Q: What does r2SCAN+rVV10 give for the etch step H(g) → H (on the site's own Si), with the surface's Si-C parted (the first reaction of H• near the Si-O back bond of (*CH2)2(*O)SiF; CH2 in place of two of the site's O neighbours) on α-cristobalite SiO2(101) with 4.9 single silanols per nm² (1.63 nm² cell) (remark: not checked against measurements)?
A: The reactant adsorption energy (negative if bound) is -0.11 eV and the E_rxn (product minus isolated reactants) is 0.03 eV.

Task: estimate the r2SCAN+rVV10 result for the etch step PF3(g) → F (on 1 Si) + PF2 (on 1 Ge) (PF3 breaking its P-F bond) on bare Si0.5Ge0.5(100), with buckled dimers (p(2×2)) (1.22 nm² cell) (remark: not checked against measurements; one random arrangement of the alloy).
Answer: reactant adsorption energy (negative if bound) -0.98 eV and E_rxn (product minus isolated reactants) -1.51 eV

Q: What does r2SCAN+rVV10 give for the etch step (*Si)2(*SiCl)SiCl + Br(g) → Si-Br-Si, with the radical bridging the two atoms whose bond has parted (Br• breaking the Si-Si dimer bond) on Si(100)-(2×1) passivated with one Cl per dimer atom (two per dimer) (1.18 nm² cell) (remark: not checked against measurements; without the halogen atom's spin-orbit coupling)?
A: The adsorption energy before reaction (negative if bound) is -0.25 eV.

Task: estimate the HSE06-D3(BJ)//r2SCAN+rVV10 with a ωB97M-V cluster correction result for the reaction N-H* + B(OEt)3 → N-B(OEt)2* + EtOH (first ligand exchange) on (0001) face of β-Si3N4 bearing 6.0 NH2 and 6.0 NH per 100 Å² (1.50 nm² cell) (remark: not checked against measurements).
Answer: reactant adsorption energy (negative if bound) -0.77 eV, reaction energy with reactants and products at infinite separation 0.04 eV, E(adsorbed products before desorption) − E(separated reactants) -0.40 eV and volatile by-product desorption energy 0.44 eV

Task: estimate the rev-vdW-DF2//r2SCAN+rVV10 result for the reaction O-AlMeCl* + O3 → O-AlCl(CH2-OOOH)* (oxidant's insertion; following O-H* + AlMe2Cl → O-AlMeCl* + CH4; the grafted Al is bonded to one O and two OH of the surface) on α-Al2O3(0001), hydroxylated, 15.3 bridging OH groups/nm² (1.37 nm² cell) (remark: not checked against measurements).
Answer: adsorption energy before reaction (negative if bound) -0.47 eV and energy change on going from the separated reactants to the product -2.09 eV

Q: What does HSE06-D3(BJ)//r2SCAN+rVV10 with a ωB97M-V cluster correction give for the etch step (*Ge)3Ge(NH2) + H2O(g) → (*Ge)2Ge(NH2)(OH) + *GeH (H2O breaking the Ge-Ge back bond) on Ge(111) with a single hydrogen atom chemisorbed on each first-layer germanium atom (1.25 nm² cell) (remark: not checked against measurements)?
A: The reactant adsorption energy (negative if bound) is -0.31 eV and the E_rxn (product minus isolated reactants) is 0.77 eV.

Task: estimate the HSE06-D3(BJ)//r2SCAN+rVV10 result for the etch step CHF3(g) → CF2 (near the surface, with no covalent bond to it) + F (on 1 C) + H (on 1 C) (CHF3 breaking its C-F bond) on symmetric-dimer (2×1) reconstruction of bare diamond(100) (1.01 nm² cell) (remark: not checked against measurements; r2SCAN+rVV10's magnetism here may be an artefact).
Answer: reactant adsorption energy (negative if bound) -0.18 eV and E_rxn (product minus isolated reactants) -0.69 eV

Task: estimate the HSE06-D3(BJ)//r2SCAN+rVV10 result for the etch step HF(g) → F (on 1 In) + H (on 1 P) (HF splitting its H-F bond, starting over In and P) on pristine InP(110) (1.47 nm² cell) (remark: not checked against measurements).
Answer: reactant adsorption energy (negative if bound) -0.60 eV, E_rxn (product minus isolated reactants) -0.63 eV and ΔE of the same dissociation, separated reactants to lowest-energy product found, bonding not necessarily as in the equation -0.82 eV

Q: What does r2SCAN+rVV10 give for the reaction NH3 → NH2* + H* (dissociative adsorption) on clean m-HfO2(-111) (1.31 nm² cell) (remark: not checked against measurements)?
A: The reactant adsorption energy (negative if bound) is -1.45 eV, the relative energy of the product (non-interacting reactants taken as zero) is -0.80 eV and the reaction energy referenced to the separated reactants, for the most favourable site found is -1.32 eV.

Task: estimate the HSE06-D3(BJ)//r2SCAN+rVV10 result for the etch step HBr(g) → Br (on 2 La) + H (on 1 O), with the surface's La-O formed (HBr splitting its H-Br bond, starting over La and O) on clean hexagonal La2O3(0001) surface (1.20 nm² cell) (remark: not checked against measurements).
Answer: adsorption energy before reaction (negative if bound) -0.39 eV and energy change from the separated reactants to the product -2.33 eV

Q: What does rev-vdW-DF2//r2SCAN+rVV10 give for the etch step CH3Cl(g) → CH3 (on 3 Co) + Cl (on 3 Co) (CH3Cl breaking its C-Cl bond) on clean Co(0001) (0.84 nm² cell) (remark: not checked against measurements)?
A: The adsorption energy before reaction (negative if bound) is -0.46 eV and the energy change from the separated reactants to the product is -2.11 eV.

Q: What does rev-vdW-DF2//r2SCAN+rVV10 give for the etch step HF(g) → F (on 1 In) + H (on 1 O) (HF splitting its H-F bond, starting over In and O) on F-covered bixbyite In2O3(111) with 10.1 F atoms per nm² (1.78 nm² cell) (remark: not checked against measurements; the surface has many forms, and lower ones may exist)?
A: The adsorption energy before reaction (negative if bound) is -0.94 eV and the energy change from the separated reactants to the product is -0.39 eV.